DFT results

HSE06 hybrid DFT predicts that orthorhombic DyLiO2 in Pnma (remark: 4f levels left out) has a calculated least direct gap of 6.30 eV and a calculated band gap with spin-orbit coupling of 6.25 eV.
HSE06 hybrid DFT predicts that BaSnTeO6 in P312 has a calculated least direct gap of 4.65 eV and a calculated band gap with spin-orbit coupling of 4.56 eV.
HSE06 hybrid DFT gives NaScSi2O6 in C2/c a calculated least direct gap of 7.21 eV, a density of 3.19 g/cm³ and an energy above competing phases of -25 meV/atom.
r²SCAN+U gives orthorhombic O7V3Zn in Pnma a calculated least direct gap of 1.82 eV.